Simulation summary

free-standing Hf$_{0.5}$Zr$_{0.5}$O$_{2}$ slab (parent phase: tetragonal P42/nmc, orientation: (100), cation layers: 8), indexed on a 3.6 × 3.6 × 5.2 Å cell, Hf and Zr in alternate planes, with 3 HF taken up on each face per 37 Å² cell
functional: r2SCAN+rVV10
remark: not checked against measurements; it may have no barrier to the lower form; sensitive to the arrangement of H; only metastable
mean bond distance of OH bridging 3 cations on the side with the lower vacuum level: 2.27 Å
mean net charge per OH from Bader analysis (bound to 3 cations, lower-vacuum-level face): -0.67 e
average bond length d of H$_{2}$O with 1 cation neighbor on the lower-vacuum-level side: 2.17 Å
average Bader charge of H$_{2}$O bonded to 1 cation on the surface with the lower vacuum level: 0.06 e